First-principles data

At the an optimally tuned hybrid (PBE-based) level, Ag2SnSeS2 [Cmc21, #36] shows a tuned percentage of short-range HF exchange of 27.6 % and a Wannier spread Ω of the orbital used for tuning of 2.08 Å².